Cs2 O13 W3 Y2 in C2/c | r²SCAN | mean atomic volume: 21.3 Å³ per atom